Computed values

β-Si<sub>3</sub>N<sub>4</sub>(0001) slab capped with 6.0 NH<sub>2</sub>/nm² and 6.0 NH/nm², etch step (*N)2SnF2 + H2O(g) → (*N)SnF2(OH) + *NH (H2O breaking the Sn-N back bond; once the site has reacted with 1 HF; Sn in place of the reacting Si atom; the site also has a dative bond to *NH2), A<sub>cell</sub> = 1.50 nm²
functional: rev-vdW-DF2//r2SCAN+rVV10
remark: not checked against measurements; other bonds change too
net energy change from non-interacting reactants to product at the preferred site among those tested: -0.64 eV

1,2,4-triazole adsorbed on bare β-Mo2N(001), not dissociated, surface concentration 0.69E14 cm-2
functional: r2SCAN+rVV10
remark: the surface is metastable, as it has a lower form
deformation energy of the substrate: 0.38 eV
energy cost of distorting the adsorbate from its free geometry to its adsorbed geometry: 2.79 eV
interaction term of the adsorption energy, with adsorbate and surface in their deformed geometries: -5.40 eV
E<sub>ads</sub>,nl (nonlocal dispersion part of the adsorption energy): -0.52 eV

vacuum-separated ZrO<sub>2</sub> (010) slab containing 6 cation planes and constructed from the antipolar orthorhombic structure (space group Pbca), hkl for a 10.1 × 5.3 × 5.1 Å cell, ε<sub>biax</sub> = +3%, bare
functional: one-shot HSE06 on r2SCAN+rVV10 orbitals and geometries
remark: not checked against measurements; it may have no barrier to the lower form; only metastable
γ<sub>surf</sub> (mean of both faces, relative to the equally strained crystal): 1.2 J m-2
ΔE vs. unstrained bulk m-phase (P21/c): 469.2 meV per cation

α-cristobalite SiO<sub>2</sub>(101) with single silanols (one OH per surface Si) at 4.9 per nm², reaction O-BCl2* + H → O-BCl* + HCl (ligand's removal by a hydrogen atom; following O-H* + BCl3 → O-BCl2* + HCl; the grafted B is bonded to one O of the surface), in-plane supercell area 1.63 nm²
functional: transition-state theory on ωB97M-V//r2SCAN+rVV10 with a CCSD(T) cluster correction
remark: not checked against measurements
log10 of the reaction rate per free site in s⁻¹ from the gas at 1 Torr and 100 °C: -10.6
log10 of the reaction rate per free site in s⁻¹ from the gas at 1 Torr and 200 °C: -7.2
log10 of the reaction rate per free site in s⁻¹ from the gas at 1 Torr and 300 °C: -5.0
log10 of the reaction rate per free site in s⁻¹ from the gas at 1 Torr and 400 °C: -3.4

initially clean Ge(100)-p(2×2) with buckled dimers after adsorption of 4.7 Cl atoms per nm², 1.28 nm² slab cell
functional: HSE06//r2SCAN+rVV10
remark: r2SCAN+rVV10 missed its lab check on level shifts
E<sub>v</sub> of the slab's upper half relative to E<sub>vac</sub>: -6.41 eV
lowest unoccupied eigenvalue of the upper half of the slab, aligned to the vacuum level: -5.19 eV

low-density amorphous InGaZnO<sub>4</sub> (4.75 g/cm³), O atom (bonded to 3 In; 3.18 Å from the defect) at an O vacancy (charge 0; the missing O was bonded to 2 In, 1 Ga and 1 Zn; nearest metals Zn at 1.8 Å, Ga at 1.9 Å, In at 2.6 Å, In at 2.6 Å and Ga at 3.3 Å)
functional: DFT (r2SCAN)
remark: such values missed their lab check; a learned potential made the glass
¹⁷O NMR quadrupolar coupling parameter C_Q: 5.10 MHz
asymmetry parameter of the nuclear quadrupole interaction: 0.57

c-Si, C<sub>i</sub>-N<sub>i</sub> pair, charge -1, atom: Si with 1 N at 1.74 Å, 1 C at 1.80 Å and 3 Si at 2.31 to 2.45 Å, 1.7 Å from the defect
functional: HSE06 ΔSCF on r2SCAN geometries
remark: such values missed their lab check; one k-point can split like atoms by about 0.3 eV; the frozen core may make Si's shifts 10 to 20% too large
ΔBE(Si 2p) vs. defect-free bulk: -0.22 eV

zinc-blende BP (space group F-43m), Mg on B's site, charge -1, no free-carrier scattering, 1e20 defects/cm³
functional: r2SCAN + T-matrix and Boltzmann transport
remark: this method missed its lab check on dopants that give free carriers
average inverse relaxation time for phonon-defect scattering at 1.5 THz (force-constant change ΔK only): 0.14 ns⁻¹
average inverse relaxation time for phonon-defect scattering at 2 THz (force-constant change ΔK only): 0.45 ns⁻¹
average inverse relaxation time for phonon-defect scattering at 3 THz (force-constant change ΔK only): 2.7 ns⁻¹
average inverse relaxation time for phonon-defect scattering at 4 THz (force-constant change ΔK only): 15 ns⁻¹
average inverse relaxation time for phonon-defect scattering at 6 THz (force-constant change ΔK only): 130 ns⁻¹
average inverse relaxation time for phonon-defect scattering at 8 THz (force-constant change ΔK only): 160 ns⁻¹

missing O atom near the interface of amorphous HfO<sub>2</sub> with amorphous In<sub>3</sub>GaZn<sub>2</sub>O<sub>8</sub>, 0.0 Å into the amorphous HfO2 from interface 2, total charge +2, reaction: H in the O vacancy + H on a nearby anion → the vacancy + H2
functional: DFT (r2SCAN)
remark: one path at one site in one model; the reactants have a lower arrangement; only H's modes are counted; not checked against measurements
ΔZPE of the forward barrier for H: -0.095 eV
forward-barrier shift from zero-point motion with deuterium: -0.067 eV
ZPVE correction to the reverse reaction barrier with H: -0.044 eV
zero-point energy correction to the reverse barrier for deuterium: -0.031 eV
ΔZPE of reaction for H: -0.051 eV
zero-point energy contribution to ΔE of reaction, with deuterium: -0.036 eV

gas-phase dissociation GaH2(SMe) → GaH2 + SMe
functional: B2GP-PLYP-D3(BJ)//ωB97X-D3(BJ)
remark: not checked against measurements
bond dissociation energy (BDE) at 0 K: 3.56 eV

gaseous CoMe(CO)3, name: tricarbonyl(methyl)cobalt
functional: PBE0-D3(BJ)//ωB97X-D3(BJ)
remark: a ground state's spin is unsure
ΔE<sub>elec</sub>(triplet − singlet): 0.11 eV

rupture of the Si–N linkage upon HF<sub>2</sub>⁻ attack on Si(NHSiH<sub>3</sub>)(OH)<sub>2</sub>–NHSiH<sub>3</sub> (a molecular model of silicon nitride) in aqueous media, 3 extra explicit H2O, [etchant] = 1 M, associative alternative to the lowest pathway found
functional: r2SCAN-D4/SMD//B3LYP-D4
remark: this method missed its lab check; ωB97M-V's Si-N barriers are far below those from measured etch rates
ΔG‡ at 25 °C (maximum rise in G from the reactants or any prior minimum): 45.4 kJ/mol

the reaction Ru(cyclo[CH2CHCHCHCHCH])(PhEt)* → Ru(PhEt)* + cyclo[CH2CHCHCHCHCH]* on Ru(10-15), PhEt: ethylbenzene
functional: RPBE//rev-vdW-DF2
remark: this method puts whole depositions too far uphill
ΔE<sub>r</sub> (each adsorbed species calculated separately): -1.21 eV

single Zn_Si defect 4.4 Å beneath the Si-terminated (111) surface of C54-TiSi<sub>2</sub>, axes chosen so that a < b < c
functional: rev-vdW-DF2
remark: the clean surface is partly reconstructed
signed vertical distance of Zn above the clean slab's top atoms: -4.37 Å
off-center displacement of Zn: 0.03 Å
minimum Zn–Si interatomic distance: 2.45 Å
minimum Zn–Ti interatomic distance: 2.60 Å
Bader net atomic charge Q(Zn): -0.23 e
maximum host-atom displacement: 0.12 Å

gas-phase reaction Cu(OiPr) → Cu + OiPr
functional: a collision-limit estimate on PBE0-D3(BJ)
remark: not checked against measurements
maximum possible log10 k∞ at 200 °C, k∞ in s⁻¹: -9.6
maximum possible log10 k∞ at 300 °C, k∞ in s⁻¹: -5.0
maximum possible log10 k∞ at 400 °C, k∞ in s⁻¹: -1.8

polar Pca2₁ HfO<sub>2</sub> containing Mg on 6.25% of cation sites together with compensating O-site vacancies on 3.12% of O sites, unstressed, one Hf<sub>30</sub>Mg<sub>2</sub>O<sub>62</sub> SQS, +P to −P along the lowest unconstrained path located, 32 f.u. switched
functional: r2SCAN+rVV10
transition-state volume per cation: 32.97 Å³
calculated bandgap energy (at the transition state): 4.8 eV

a-InGaZnO (In:Ga:Zn = 1:4:1), O atom (bonded to 3 Ga; 3.72 Å from the defect) at an O vacancy holding one H (charge -1; as H on metal; the missing O was bonded to 1 In and 2 Ga; nearest metals Ga at 1.7 Å, In at 1.8 Å, Ga at 2.3 Å, Ga at 3.2 Å and Ga at 3.3 Å)
functional: HSE06 on r2SCAN geometries
remark: such values missed their lab check; a learned potential made the glass; metals trap two of the electrons, and in HSE06 such forms are almost never as stable as charge +1
¹⁷O NMR quadrupolar coupling parameter C_Q: 6.73 MHz

a-InGaZnO (In:Ga:Zn = 1:3:6), O atom (bonded to 1 Ga and 2 Zn; 2.88 Å from the defect) at an O vacancy holding one H (charge +1; as H on metal; the missing O was bonded to 1 In and 2 Zn; nearest metals Zn at 1.9 Å, In at 2.1 Å, Zn at 2.4 Å, Zn at 3.0 Å and Zn at 3.0 Å)
functional: HSE06 on r2SCAN geometries
remark: such values missed their lab check; a learned potential made the glass; the sign means little, as η is near 1
¹⁷O NMR quadrupolar coupling parameter C_Q: 2.10 MHz

clean (111) surface of bixbyite In<sub>2</sub>O<sub>3</sub>, reaction InCl3(py)* + 3 H* (on O) → In vacancy holding 3 H + InCl3(py)(g) (py = pyridine) at a top In atom (originally bonded to 5 O), 1.78 nm² slab cell
functional: r2SCAN+rVV10
remark: not checked against measurements; a state may be metastable; the last uptake includes an O atom's return to its site
etch product desorption energy: 2.74 eV

clean C54-TiSi<sub>2</sub>(001) relative to a-SiO<sub>2</sub> with a surface coverage of 4.1 OH nm⁻², initial uptake of bis(tert-butylimido)bis(dimethylamido)molybdenum with no inhibitor, at 10 Pa precursor
functional: transition-state theory on optB88-vdW//r2SCAN+rVV10 (no better than guessing on published processes)
remark: r2SCAN+rVV10 missed its lab check on sticking probabilities; first steps on ideal surfaces, not a film's selectivity; one patch of a glass that a learned potential made; the slab has a lower form; this approach missed its lab check on selectivity; uptake on SiO2 may be too high; uptake on TiSi2(001) may be too high
log10(rate on TiSi<sub>2</sub>(001) / rate on SiO<sub>2</sub>) at 150 °C: 0.0
log10(rate on TiSi<sub>2</sub>(001) / rate on SiO<sub>2</sub>) at 250 °C: 0.0
log10(rate on TiSi<sub>2</sub>(001) / rate on SiO<sub>2</sub>) at 350 °C: 0.0

SiH2I adsorbed on Si-terminated CoSi2(111)
functional: r2SCAN+rVV10//rev-vdW-DF2
remark: the same calculation in rev-vdW-DF2 missed its lab check
energy of formation from SiH<sub>4</sub>(g), HI(g) and H<sub>2</sub>(g): -1.96 eV

clean (100) surface of NiO, ligand transfer O* + Hhfac → O-H* + hfac*, which hands hfac to a top Ni atom (originally bonded to 5 O), 1.38 nm² slab cell
functional: r2SCAN+rVV10
zero-point energy contribution to the adsorption energy prior to reaction: -0.01 eV
zero-point vibrational energy correction to the reaction energy, separated reactants to product: -0.03 eV

B2 PdAl (space group #221)
functional: RPBE
remark: not checked against measurements
ρ₀ × λ, isotropic constant electron mean free path: 8.28 ×10⁻¹⁶ Ω m²

anatase TiO<sub>2</sub> (space group #141), Bi<sub>Ti</sub>, minimum-energy configuration at every charge state
functional: hybrid DFT (HSE06)
remark: not checked against measurements
thermodynamic transition level ε(+1/-1) relative to the valence band maximum at a hydrostatic volumetric strain of -1.5%: 2.767 eV
(+1/-1) charge transition level above the VBM at -1% strain under uniaxial stress along [100]: 2.717 eV